Calculated properties

| crystal | system | method | remark | result |
|---|---|---|---|---|
| interstitial H near the interface of SiO2 on Si(111) | 0.1 Å into the amorphous SiO2 from interface 1, bonded to 2 Si at charge +1, bonded to 1 Si at charge -1 | TASK | one site in one model; a metastable level in HSE06; the same calculation in HSE06 missed its lab check | transition level above valence band of Si (+1/0) 0.44 eV; transition level above valence band of Si (0/-1) 0.48 eV |
| As_Si close to the Si4O5N2–Si(001) interface | 1.6 Å into the amorphous Si4O5N2 from interface 2, at a site bonded to 1 N + 3 O | TASK | one site in one model; includes a wider rearrangement of the stack; the same calculation in HSE06 missed its lab check | transition level above valence band of Si (0/-1) 0.90 eV |